compound & symmetry & method & result \\
\hline
CaLaAgSi3 & Fmmm & r²SCAN & imaginary dielectric function ε2 (interband only) at 3 eV 15; imaginary dielectric function ε2 (interband only) at 5 eV 8.0 \\
Y2Ni3 & Immm & r²SCAN & spontaneous magnetization 0.029 T; P(EF) -4 % \\